First-principles data

compound & case & functional & remark & segregation energy from a substitutional site in bulk IrAl (negative if bound) (most stable site) [eV] \\
\hline
Ru_Ir at the Σ5 (310)[001] STGB of CsCl-type IrAl & one solute per 0.85 nm² of boundary area & r2SCAN & not checked against measurements & 0.30 \\